[HSE06 hybrid DFT] germanium (Ge), substitutional Te impurity, energetically preferred configuration in each charge state: change in formation energy at a hydrostatic volume change of -1.5% (charge +2, Fermi level at the valence band top) = 122 meV, change in formation energy at a hydrostatic volume change of +1.5% (charge +2, Fermi level at the valence band top) = -118 meV, change in formation energy at -2% biaxial strain in the (001) plane (charge +2, Fermi level at the valence band top) = 408 meV, change in formation energy at +2% biaxial strain in the (001) plane (charge +2, Fermi level at the valence band top) = 143 meV, change in formation energy at -1% strain under uniaxial stress along [110] (charge +2, Fermi level at the valence band top) = 186 meV, change in formation energy at +1% strain under uniaxial stress along [110] (charge +2, Fermi level at the valence band top) = 35 meV
[r2SCAN+rVV10] a free-standing (-101) film of 8 cation layers cut from monoclinic (P21/c) HfO2, with 3 HCl taken up on each face per 35 Å² cell (remark: not checked against measurements; some molecules are loosely bound and turn easily; sensitive to the arrangement of H; the k-mesh can miss a band edge): electron affinity (mean of both faces) = 4.17 eV, theoretical band gap (counting any surface states) = 4.18 eV
[HSE06 hybrid DFT] O interstitial near the Si(001) interface with Si₂N₂O, d = 1.8 Å into Si from interface 2, 2-fold Si coordination for q = 0, 2-fold for q = -2 (remark: one site in one model; one charge is only metastable; this method missed its lab check): transition level above valence band of Si (0/-1) = 3.70 eV, transition level below conduction band of Si (0/-1) = -2.58 eV, transition level above valence band of amorphous Si2N2O (0/-1) = 5.49 eV, transition level below conduction band of amorphous Si2N2O (0/-1) = -0.48 eV, transition level above valence band of Si (0/-2) = 2.18 eV, transition level below conduction band of Si (0/-2) = -1.06 eV
[HSE06 ΔSCF on r2SCAN+rVV10 geometries] OH/H-terminated Si(100)-(2×1) (one of each per dimer, all OH on the same side of the dimer row), Cl atom (in a molecule with no bond to the surface; bonded to 3 F) of intact adsorbed ClF3, θ = 0.85 nm⁻² (remark: not checked against measurements; the surface is metastable, as it has a lower form; at best metastable, as a reacted form is lower; less sure, as electrons probably drifted into a level that the hole pulls down; a charge-transfer final state, so the main line may lie higher; functionals disagree widely): core-level Cl 2p3/2 binding-energy shift (relative to Cl bonded to 3 F in gaseous ClF3) = -5.18 eV
[ωB97X-D3(BJ)] gaseous Pt(CO)3(PMe3), name: tricarbonyl(trimethylphosphine)platinum: Hirshfeld charge on the Pt atom = 0.08 e, Hirshfeld charge on each carbonyl ligand = -0.09 e, Hirshfeld charge on the trimethylphosphine ligand = 0.19 e
[r2SCAN meta-GGA] amorphous Ga-Zn oxide (Ga:Zn = 5:1), O atom (bonded to 3 Ga; 3.38 Å from the defect) at an O vacancy holding two H (charge +2; as one H on metal and a hydroxyl; the missing O was bonded to 3 Ga; nearest metals Ga at 1.9 Å, Ga at 2.0 Å, Ga at 2.1 Å, Zn at 3.0 Å and Ga at 3.1 Å) (remark: not checked against measurements; a learned potential made the glass; without the cell's charged background, about 0.2 eV higher per unit of positive charge; with the core hole its sign may differ): initial-state O 1s binding-energy shift (relative to its element's mean in the defect-free film) = 0.30 eV, initial-state O 1s binding-energy shift (relative to the same atom without the defect) = 0.30 eV
[r2SCAN on HSE06 geometries] m-zirconium dioxide, Y dopant on a Zr site neighboring a vacant O site, charge 0, spin 1/2, on the O site with 3 Zr at a mean 2.09 Å, about C1 symmetry, nucleus: O with 4 Zr at 2.09 to 2.27 Å, 4.99 Å from the atom with the most spin (remark: in a test radical the isotropic part was over 25% off the all-electron value): isotropic ¹⁷O hyperfine coupling a = -7.12 MHz, axial ¹⁷O hyperfine coupling b (A∥ = a + 2b) = -1.49 MHz
[optB86b-vdW on r2SCAN geometries] Ti3SiC2 (space group P63/mmc), Pt migration by the vacancy mechanism, on Si's site, paired with a vacancy of Si (remark: not checked against measurements; activation energies built on it missed their lab check): migration barrier (within the (001) plane) = 0.67 eV, top of the highest hop in which the guest moves (above the lowest guest-vacancy pair) = 0.06 eV
[ωB97X-D3(BJ)] gas-phase protolytic ligand exchange between ZrCl₄ and CH₃CH(CH₃)OH forming Zr(CH₃CH(CH₃)O)Cl₃ and HCl: Zr-O distance (new bond in the first product) = 1.86 Å, Zr-O Mayer bond order (new bond in the first product) = 1.09, Hirshfeld charge on the Zr in the first product = 0.68 e, H-Cl distance (new bond in the second product) = 1.28 Å, H-Cl Mayer bond order (new bond in the second product) = 0.99
[r2SCAN with HSE06 band edges] ordered In₀.₅Al₀.₅P (space group #115), Co dopant on an Al site, dopant-favourable growth limit, (Δμ_Co, Δμ_Al) = (-0.38, -0.83) eV with respect to the elements (remark: not checked against measurements): formation energy with Fermi level at valence band top (charge 0) = 1.96 eV, formation energy with Fermi level at valence band top (charge -1) = 2.48 eV, formation energy with Fermi level at valence band top (charge -2) = 4.66 eV, formation energy with Fermi level in mid gap = 1.35 eV
[r2SCAN meta-GGA] zinc-blende GaAs (space group F-43m), As on Ga's site next to Mg on Ga's site, charge +1 (remark: such values missed their lab check; one k-point can split like atoms by about 0.3 eV): initial-state As 3d binding-energy shift from the perfect crystal (one atom 1.5 Å from the defect's centre) = 0.60 eV, initial-state As 3d binding-energy shift from the perfect crystal (one atom 2.0 Å from the defect's centre) = 2.41 eV, initial-state As 3d binding-energy shift from the perfect crystal (mean over 2 atoms 3.2 Å from the defect's centre, the lower in value of 2 sorts there) = -0.35 eV, initial-state As 3d binding-energy shift from the perfect crystal (mean over 2 atoms 3.2 Å from the defect's centre, the higher in value of 2 sorts there) = 1.01 eV, initial-state As 3d binding-energy shift from the perfect crystal (one atom 4.3 Å from the defect's centre, the lower in value of 2 sorts there) = -0.38 eV, initial-state As 3d binding-energy shift from the perfect crystal (one atom 4.3 Å from the defect's centre, the higher in value of 2 sorts there) = 1.01 eV
[r2SCAN meta-GGA] Σ9 asymmetric tilt boundary about [1-10] in bcc Ta, with boundary planes (552) and (-1-12) (remark: not checked against measurements; may depend on the cell's size): work of separation = 4.42 J/m²
[r2SCAN+rVV10] free-standing Hf₀.₅Zr₀.₅O₂ slab (parent phase: monoclinic P21/c, orientation: (-111), cation layers: 6), Hf and Zr in alternate planes, with 2 H2O taken up on each face, doped with 1 La for Hf and 1 interstitial H per 44 Å² cell, dopants in the middle layers (remark: not checked against measurements; sensitive to the arrangement of H; the k-mesh can miss a band edge): ionisation energy (face with the higher vacuum level before doping) = 5.98 eV, ionisation energy (face with the lower vacuum level before doping) = 6.62 eV, electron affinity (face with the higher vacuum level before doping) = 2.13 eV, electron affinity (face with the lower vacuum level before doping) = 2.77 eV, theoretical band gap (counting any surface states) = 3.85 eV
[PBEsol ΔSCF on HSE06 geometries] amorphous InGaZnO₄ with an amorphous Al₂O₃ overlayer, In atom (bonded to 4 O at 2.03 to 2.17 Å; 3.7 Å from the defect's centre; 0.5 Å into the amorphous InGaZnO4 from the interface) at an O vacancy with added N (charge +5; 3.5 Å into the amorphous InGaZnO4 from the interface) in a stack (remark: atoms' shifts narrowly missed their lab check; one small model of the interface; includes a wider rearrangement of the stack; an unsure alignment; atoms move off their sites; the defect has rebonded away from its first site; a final state kept from drawing electrons into an empty level): core-level In 3d binding-energy shift (relative to the same atom without the defect) = 0.88 eV, initial-state part of the In 3d shift (relative to the same atom without the defect) = 1.02 eV, final-state (screening) part of the In 3d shift (relative to the same atom without the defect) = -0.14 eV
[r2SCAN+rVV10] hydroxylated (101) face of α-cristobalite (SiO₂) bearing 4.9 Q³ silanols per nm², etch step (*O)2SiCl2 + HCl(g) + H2O(g) → (*O)SiCl3 + *OH + H2O(g) (HCl breaking the Si-O back bond, with H2O as the proton's relay; once the site has reacted with 1 HCl), supercell cross-section 1.63 nm²: zero-point correction to the reaction energy (from the separated reactants to the separated products) = 0.13 eV
[r2SCAN meta-GGA] hydrogen interstitial defect in a-In-Si-O, In/Si = 14/1, q = -1, d(H–In) = 1.97, 2.00, 2.01 Å, shortest d(H–O) = 2.50 Å (remark: a learned potential made the glass; this method's wavenumbers just missed their lab check): highest harmonic wavenumber of H = 1336 cm-1, Bader charge of H = -0.50 e
[PBEsol ΔSCF on r2SCAN geometries] amorphous SiO2 between Mo(110) electrodes with 1.8 more O per nm², Mo atom (bonded to 1 F at 2.14 Å and 9 Mo at 2.64 to 3.15 Å; bonded to the added F; in the electrode's outer plane) at interstitial F (1.7 Å into the amorphous SiO2 from the electrode's outer plane) in a stack (remark: atoms' shifts narrowly missed their lab check; one small model of the interface; the stack has a lower, rebuilt form): core-level Mo 3d binding-energy shift (relative to the same atom without the defect) = 0.25 eV, initial-state part of the Mo 3d shift (relative to the same atom without the defect) = 0.28 eV, final-state (screening) part of the Mo 3d shift (relative to the same atom without the defect) = -0.03 eV
[binary-encounter-Bethe (BEB) theory on G0W0 levels//ωB97X-D3(BJ)] gaseous GaF2, name: gallium difluoride (remark: not checked against measurements): electron-impact ionization rate coefficient (Maxwellian electrons, kT = 2 eV) = 5.1e-17 m³/s, electron-impact ionization rate coefficient (Maxwellian electrons, kT = 3 eV) = 5.2e-16 m³/s, electron-impact ionization rate coefficient (Maxwellian electrons, kT = 5 eV) = 4.2e-15 m³/s, electron-impact ionization rate coefficient (Maxwellian electrons, kT = 10 eV) = 2.7e-14 m³/s
[r2SCAN+rVV10 with PBEsol's Born charges and ε∞] perovskite-phase CaTiO₃ with 2 indium substituted for titanium and 1 oxygen vacancy for every 8 formula units, minimum-energy configuration among those sampled, fully optimized, P1 symmetry, a ≤ b ≤ c in pseudocubic notation, monodomain, clamped-cell response at 0 K (remark: this method missed its lab check; the cell is polar, so this may be a frozen ferroelectric's response; r2SCAN+rVV10 overestimates undoped CaTiO3's permittivity): lowest principal static permittivity = 52.2, middle principal static permittivity = 72.4, highest principal static permittivity = 78.4
[harmonic transition-state theory on optB88-vdW//rev-vdW-DF2] the reaction IrH(PF3)4* → Ir(PF3)4* + H* on Ir(111) precovered with 3.7 N per nm², 1.61 nm² cell (remark: the same calculation in rev-vdW-DF2 missed its lab check on clean surfaces' barriers; an adsorbed state may be short-lived; the barrier may be too low, as DFT didn't follow the whole path): log10 of the forward rate constant in s⁻¹ (200 °C) = 7.1, log10 of the forward rate constant in s⁻¹ (300 °C) = 8.0, log10 of the forward rate constant in s⁻¹ (400 °C) = 8.6, log10 of the backward rate constant in s⁻¹ (300 °C, per site at unit coverages) = 5.0
[r2SCAN-D4//ωB97X-D3(BJ)] gaseous Pt(CH3O)F5 (remark: the singlet is spin-contaminated, so the true gap may be twice this; a species has a lower, rearranged form; strong spin-orbit coupling is left out): energy of the singlet relative to the triplet = 8.6 kJ/mol
[r2SCAN + dilute-defect thermodynamics] molybdenum disilicide (MoSi₂) (space group #139), vacant Mo site (remark: this method missed its lab check on diffusion in compounds; may not be converged with the cell's size): effective (Arrhenius) formation energy at 300 °C (stoichiometric crystal) = 2.39 eV, effective (Arrhenius) formation energy at 300 °C (0.2 at.% excess Mo) = 5.93 eV, effective (Arrhenius) formation energy at 300 °C (0.2 at.% excess Si) = 0.00 eV
[r2SCAN meta-GGA] Na and Y co-doped wurtzite ZnO (16.7% and 16.7% of cation sites, respectively), relaxed lattice parameters and positions (zero stress), one Zn₃₂Na₈Y₈O₄₈ SQS, no configurational averaging (remark: not checked against measurements): lattice constant a = 3.403 Å, lattice constant c = 5.173 Å
[HSE06 hybrid DFT] O interstitial near the m-HfO₂(001)/a-SiO₂ interface, 2.2 Å into the monoclinic HfO2 from interface 1, bonded to 2 Hf + 1 O at charge +2, bonded to 2 Hf + 1 Si at charge -2 (remark: one site in one model; not converged with the cell's size; its depth differs with its charge; this method missed its lab check): transition level above valence band of monoclinic HfO2 (+2/+1) = 1.15 eV, transition level below conduction band of monoclinic HfO2 (+2/+1) = 4.54 eV, transition level above valence band of amorphous SiO2 (+2/+1) = 1.69 eV, transition level below conduction band of amorphous SiO2 (+2/+1) = 5.78 eV
[rev-vdW-DF2] elementary step HCOOH* → CHOH* + O* on N(CH₃)₂-covered Mo(321) with 3.6 preadsorbed N(CH₃)₂ per nm², cell cross-section 1.11 nm^2: O-C distance in the transition state (breaking bond) = 1.81 Å, magnitude of the transition state's imaginary frequency (rigid slab) = 228 cm-1, net Bader charge on the adsorbate in the transition state = -1.08 e, zero-point correction to the forward barrier = -0.04 eV
[PBEsol on r2SCAN+rVV10 geometries] Pca2_1 Hf₀.₅Zr₀.₅O₂ (101) slab in vacuum (8 cation layers), polar axis c, Hf and Zr in alternate planes, with 1 × (O replaced by N on the positive face and H⁺ added on the negative face) per 37 Å² cell (remark: not checked against measurements; sensitive to the arrangement of H): vacuum level at the polarization's positive face minus that at its negative face = 0.70 eV
[rev-vdW-DF2] the reaction Si2Cl6* → 2 SiCl3* on Co/Si-terminated CoSi(100) precovered with 3.4 CO per nm², 1.17 nm² cell (remark: this method missed its lab check on clean surfaces' barriers; only an estimate, as no saddle converged): activation barrier from the adsorbed reactant = 0.84 eV, energy of the transition state less that on the clean surface, both relative to the gas = 1.23 eV
[optB86b-vdW on r2SCAN geometries] RuSi (space group Pm-3m), K migration by the vacancy mechanism, on Ru's site, paired with a vacancy of Ru (remark: not checked against measurements; an upper bound; activation energies built on it missed their lab check): migration barrier (in all three dimensions) = 3.11 eV, top of the highest hop in which the guest moves (above the lowest guest-vacancy pair) = 0.17 eV
[r2SCAN on HSE06 geometries] diamond (carbon), substitutional Be impurity neighboring a substitutional O impurity, charge +1, spin 1/2, about Cs symmetry, nucleus: Be with 3 C at 1.63 to 1.75 Å and 1 O at 1.64 Å, part of the defect, 1.75 Å from the atom with the most spin: isotropic ⁹Be hyperfine coupling a = 3.49 MHz, axial ⁹Be hyperfine coupling b (A∥ = a + 2b) = -3.14 MHz, quadrupole coupling eQVzz/h of ⁹Be = -1.84 MHz, net spin on the atom (in its Voronoi cell) = 0.093 electrons
[r2SCAN meta-GGA] amorphous Ga-Zn mixed oxide with a molar Ga-to-Zn ratio of 1:1, O atom (of a hydroxyl; neighbours Ga at 1.86 Å (which has 4 O), Zn at 1.95 Å (4 O); H at 0.973 Å; 0.97 Å from the defect) at interstitial H (charge +1; as a hydroxyl; nearest metals Ga at 2.4 Å, Zn at 2.6 Å, Zn at 2.9 Å, Ga at 3.2 Å and Zn at 3.2 Å) (remark: such values missed their lab check; a learned potential made the glass; includes a lasting rearrangement of the glass): quadrupole coupling C_Q of ¹⁷O = 7.36 MHz, field-gradient asymmetry η = 0.77
[r2SCAN meta-GGA] Ta2N (space group P-31m), Cd migration by the vacancy mechanism, on Ta's site, paired with a vacancy of Ta: Bader charge of Cd (at the transition state) = 0.24 e, magnetic moment of Cd (at the transition state) = 0 μB, relaxation volume (at the transition state) = 2.6 Å³, shortest Cd-N distance (at the transition state) = 2.34 Å, shortest Cd-Ta distance (at the transition state) = 2.92 Å
[r2SCAN+rVV10] amorphous Si₃N₄ with 4.3 NH₂/nm² and 4.3 NH/nm², gain peak (mostly the umbrella of CH3 bonded to Si) in the infrared difference spectrum (after less before, reacting groups only, field normal to the surface, 20 cm-1 line width) of the step N-H* + SiMe3(NMe2) → N-SiMe3* + HNMe2, supercell cross-section 1.2 nm² (remark: such values missed their lab check in r2SCAN+rVV10; one small patch, and a learned potential made the glass; the product may have lower forms): harmonic wavenumber = 1264 cm-1